Computed values

At the r2SCAN+rVV10 with HSE06 band edges level, a vertical TeO2/MgAl2Se4 heterostructure of monolayers (remark: this method failed a lab check: barrier for holes) shows a hole barrier from the lower sheet into the upper of 1.231 eV.
According to r2SCAN+rVV10 with HSE06 band edges, a vertical CdPSe3/WS2 heterostructure of monolayers (remark: this method failed a lab check: barrier for holes) has a hole barrier from the lower sheet into the upper of 0.384 eV.
According to r2SCAN+rVV10 with HSE06 band edges, a vertical GaS/SnSb2Te4 heterostructure of monolayers (remark: this method failed a lab check: barrier for holes) has a hole barrier from the lower sheet into the upper of 1.792 eV.
At the r2SCAN+rVV10 with HSE06 band edges level, Sb2Te2Se on InSe (remark: this method failed a lab check: barrier for holes) shows a hole barrier from the lower sheet into the upper of -1.215 eV.
According to r2SCAN+rVV10 with HSE06 band edges, a vertical PtSeTe/W0.5Mo0.5Se2 heterostructure of monolayers (remark: this method failed a lab check: barrier for holes) has a hole barrier from the lower sheet into the upper of -0.539 eV.
According to r2SCAN+rVV10 with HSE06 band edges, a vertical phosphorene/PdSe2 heterostructure of monolayers (remark: this method failed a lab check: barrier for holes) has a hole barrier from the lower sheet into the upper of -0.533 eV.
At the r2SCAN+rVV10 with HSE06 band edges level, a vertical antimonene/PtTe2 heterostructure of monolayers (remark: this method failed a lab check: barrier for holes) shows a hole barrier from the lower sheet into the upper of 0.411 eV.
According to r2SCAN+rVV10 with HSE06 band edges, SnSe2 on Sb2Te2Se (remark: unreliable, as it has next to no gap; this method failed a lab check: barrier for holes) has a hole barrier from the lower sheet into the upper of 1.149 eV.